DFT results

## Pb4Sn4S4Te3Se (Cm)
r²SCAN results
remark: doubtful: the cell and its end members may not have kept one structure
energy of mixing from PbSnSSe and PbSnSTe in the R-3m structure: -1.069 meV/atom

## Pb4Sn4S4TeSe3 (Cm)
r²SCAN results
remark: doubtful: the cells may differ in a second way, such as a distortion that only some of them made, so their differences needn't come from the stated change
energy of mixing from PbSnSSe and PbSnSTe in the R-3m structure: 0.975 meV/atom

## ordered PbSnSTe<sub>0.5</sub>Se<sub>0.5</sub> (C2/m, No. 12)
GGA-PBEsol results
remark: doubtful: the cell and its end members may not have kept one structure
energy of mixing from PbSnSSe and PbSnSTe in the R-3m structure: 10.67 meV/atom